Simulation summary

In₂TiN₃ in Cmmm / HSE06 / formation energy: -0.2 eV/atom
EuSrTi₂O₆ in I-42m, pressurized to 6 GPa / PBEsol / density of states within about 0.2 eV of the Fermi level: 1.023 states/eV per atom / spin polarisation near the Fermi level: 86.53 % / largest spin moment on one atom: 6.422 μB
Y₂ScInO₆ in R-3 / r2SCAN / density: 5.326 g/cm³ / mean distance to the nearest neighbour: 2.145 Å / lattice constant a: 5.661 Å / lattice constant c: 14.62 Å / mean distance from the In site to its 6 nearest neighbours: 2.172 Å
Sc₂TiZnN in P4/mmm, uniaxially strained by -4.5% along [001] / MS-B86bl / volume: 16 Å³/atom
C₃H₅N₉ in P-1 / rVV10 / mean electron effective mass: 2.43 m_e
Pb₃Sn₂SeTe₄ in Cm / PET-OMat-S (machine-learned potential) / formation energy: -0.4 eV/atom
α-cristobalite silica, +3% [001]/[110] shear strain / rMS-RPBEl / computed band gap: 6.2 eV; vs lab value: unstrained SiO2 (quartz, P3121): band gap = 9.0 eV (approximate)
arsenic pentachloride in C2/m, pressurized to 1 GPa / rev-vdW-DF2 / volume: 25 Å³/atom
Sr3Sb2P in P-62m, +2.4% shear strain between [1-100] and [11-20] / GAM / energy relative to the unstrained cell: 1.129 meV/atom / shear stress: 0.418 GPa
MgSc₂HfO₆ in R-3 / HSE06 / computed band gap: 6.5 eV
pyrochlore bismuth iridate, under biaxial strain of +0.75% in the (111) plane / PBEsol / density of states within about 0.4 eV of the Fermi level: 0.344 states/eV per atom / energy relative to the unstrained cell: 1.323 meV/atom / mean in-plane stress, positive in tension: 2.514 GPa
Cs₂TlAs in Amm2 / WC / computed band gap: 0.3 eV
La2Zr2O7 in Fd-3m, -1.2% biaxial strain in the (111) plane / HSE06+BSE (remark: doubtful) / binding energy of the lowest direct exciton: 0.457 eV / refractive index at 589 nm with excitons: 2.150
Mg₂HgBN₃ in I4/mmm / r2SCAN / density of states within about 0.4 eV of the Fermi level: 0.153 states/eV per atom / shear modulus (Hill average): 22.12 GPa / Young's modulus (Hill average): 62.48 GPa / elastic constant C11: 136.6 GPa / elastic constant C12: 134.2 GPa / elastic constant C13: 92.07 GPa
RhCo₅ in P-62m / HSE06 (remark: doubtful: it includes the strain energy of another functional's geometry) / formation energy: 0.0 eV/atom
yttrium monocarbide in F-43m / PBEsol / density of states within about 0.2 eV of the Fermi level: 0.979 states/eV per atom / mean Fermi velocity: 3.702 10⁵ m/s / energy relative to the Cmcm structure: 571.3 meV/atom